rSCAN gives WGe in P-6m2 a near-Fermi-level density of states (DOS, window half-width ≈ 0.2 eV) of 0.278 states/eV per atom and an average electron speed at the Fermi level of 4.939 10⁵ m/s. DFT-PBE gives CaNi2As2 in I4/mmm (on the lattice of EuNi2As2) a mean distance to the closest neighbouring atom of 2.540 Å and an average of the 16 shortest interatomic distances from the Ca site of 3.233 Å. PET-MAD-S 1.6 (machine-learned potential) gives Sn3TeSe5 in P31m a G_H of 11.91 GPa, a modulus of elasticity (Hill average) of 30.37 GPa, a C11 of 90.14 GPa, a C12 of 34.69 GPa, a C13 of 6.53 GPa and a C33 of 13.69 GPa. PBE+U gives KNa3Co4F12 in Pm a unit-cell edge length a of 5.571 Å, a length of lattice vector b of 8.005 Å, a unit-cell edge length c of 5.709 Å and a conventional unit-cell parameter β of 90.20 °. DFT-r2SCAN gives CSi3 in P3m1 (+2.4% biaxial strain in the (0001) plane) a near-Fermi-level density of states (DOS, window half-width ≈ 0.2 eV) of 0.086 states/eV per atom and an average in-plane stress (tensile positive) of 5.786 GPa. SevenNet-0 (machine-learned potential) predicts that CuCo2O3 in I4/mmm (remark: not the ground state; doubtful: it relaxed to a cell whose proportions differ from the given one's by over 8%) has a C44 of 36.01 GPa, a polycrystalline Poisson's ratio ν (Hill average) of 0.414, a polycrystalline longitudinal sound velocity of 5.640 km/s, a S-wave velocity of the polycrystalline material of 2.156 km/s and a Debye temperature Θ_D from the average sound velocity of 341.8 K. PBE+U predicts that Gd2La2Ni3O10 in I4/mmm has a unit-cell edge length a of 3.834 Å and a unit-cell edge length c of 27.72 Å. PBE+D3(BJ) predicts that WSTe in R3m (at 2 GPa) has an effective mass of electrons of 0.40 m0.